Computed values

When an In atom (neighbours O at 2.10, 2.20, 2.23, 2.24 and 2.41 Å; H at 1.80 Å; nearest metal Zn at 3.09 Å; 1.8 Å from the defect) at an O vacancy with one H 3.4 Å away (charge -1; as H on metal; the missing O was bonded to 3 In and 1 Ga; the metals nearest to the vacant site are Ga at 1.5 Å, Zn at 1.9 Å, Ga at 2.2 Å, Zn at 3.2 Å and Ga at 3.3 Å) in a-InGaZnO4 is calculated with HSE06 ΔSCF on r²SCAN geometries (remark: not checked against measurements; a learned potential made the glass; metals trap two of the electrons, and in HSE06 such forms are almost never as stable as charge +1; without the cell's charged background, about 0.2 eV higher per unit of positive charge), the In 3d binding energy relative to the average for indium in the defect-free film is -0.33 eV.